Computed values

formula, space group, method, n(589 nm) with excitonic effects
ordered BaHf0.5Zr0.5O3, No. 225, HSE06+BSE, 2.216